## single Mg-for-Si substitution 0.7 Å under the mixed Si–Ti termination of TiSi(210), lattice constants b < c < a, Mg shifts off the site in the relaxed structure
BEEF-vdW on rescaled rev-vdW-DF2 geometries results
remark: the same calculation in rev-vdW-DF2 missed its lab check on pure metals
substitution energy (Mg taken from solid Mg, Si returned to solid Si): 2.35 eV
segregation energy (from the like site 5.0 Å deep, negative if this site is favored): -0.33 eV